First-principles data

Formula  Symmetry  System  Functional  Remark  Bulk modulus [GPa]  experiment
cubic MoTa2Ti  #221  -  PET-MAD-S 1.6 (machine-learned potential)  -  143  -
monoclinic SnZnCu2S3Se  #9  -  MACE-MPA-0 (machine-learned potential)  -  56  -
AlSiO3  P-31m  -  GGA-PBEsol  -  157  -
SrZrSb  I4/mmm  -  SevenNet-l3i5 (machine-learned potential)  -  42  -
trigonal PdGe4  #152  -  GGA-PBEsol  -  93  -
tetragonal Ru2BaSiP  #107  -  HSE  -  81  -
tetragonal AuBGeS4  #82  -  r²SCAN  -  64  -
Cd3Zn2STe4  R3m  -  Stillinger-Weber (force field)  -  50  -
monoclinic Ti8AgNiPt2  #10  -  EAM (force field)  -  121  -
orthorhombic NiPt3Fe4  #47  -  EAM (force field)  -  184  -
monoclinic Ge2Pb7C3  #8  -  PET-MAD-S 1.6 (machine-learned potential)  -  37  -
hexagonal ZnRbP  #187  -  LDA  -  45  -
tetragonal GaCdCo2Ir2Ti2  #115  -  r²SCAN  doubtful: the run may have ended in a false, metastable or unconverged electronic or spin state  212  -
tetragonal Ag3Mn  #139  -  MACE-MPA-0 (machine-learned potential)  not the ground state  88  -
tetragonal BiIn2As  #115  at the lattice parameters of In2BiSb  LDA  -  29  -
orthorhombic Ga2AlZnBa  #44  -  HSE  -  51  -
rock-salt InP  #225  -  GGA-PBEsol  -  86  bulk modulus = 130 GPa (6-coordinate, high-pressure phase)
trigonal Al6Ag2CoRu  #156  -  r²SCAN  -  128  -
Lu3Si5N9O  Pbcm  -  GGA-PBEsol  -  181  -
Ti2CoPd  P4/mmm  -  EAM (force field)  -  136  -
Ca2Hg3Cu2  C2/m  -  PET-OMat-S (machine-learned potential)  -  49  -
cubic HgKBr3  #221  -  HSE  -  27  -
RhRu6Pt  P-6m2  -  PET-OMat-S (machine-learned potential)  -  284  -
orthorhombic Mo5Mn  #65  -  HSE  not the ground state  230  -